crystal; symmetry; case; method; remark; ²⁹Si isotropic hf coupling (Axx + Ayy + Azz)/3 [MHz]; anisotropic ²⁹Si hyperfine constant b (A∥ = a + 2b) [MHz]
diamond cubic silicon; Fd-3m, No. 227; silicon self-interstitial, charge +1, spin 1/2, about C3v symmetry, nucleus: Si with 4 Si at 2.38 to 2.39 Å, 2.79 Å from the atom with the most spin; PBEsol on HSE06 geometries; "this charge is never the stable one; the isotropic part lacks core polarization"; -93.4; 0.00
beta-silicon nitride; P63/m, No. 176; yttrium-on-silicon substitution, charge 0, spin 1/2, about Cs symmetry, nucleus: Si with 4 N at 1.65 to 1.78 Å, 3.72 Å from the atom with the most spin, mean of 2 alike; r2SCAN on HSE06 geometries; the isotropic part lacks core polarization; 4.24; -0.17
4H-silicon carbide; P63mc, No. 186; complex formed by the hydrogen interstitial and the oxygen interstitial, 4H polytype, charge 0, spin 1/2, about C1 symmetry, nucleus: Si with 3 C at 1.83 to 1.89 Å and 1 O at 1.87 Å, with the most spin; HSE06; "this charge is never the stable one; the isotropic part lacks core polarization"; -40.0; -25.4
α-quartz silica; P3221, No. 154; lead-on-silicon substitution, charge +1, spin 1/2, about C1 symmetry, nucleus: Si with 4 O at 1.60 to 1.64 Å, 3.79 Å from the atom with the most spin; r2SCAN on HSE06 geometries; "HSE06, which gave the structure, may spread the hole too far; the isotropic part lacks core polarization"; 5.75; -0.37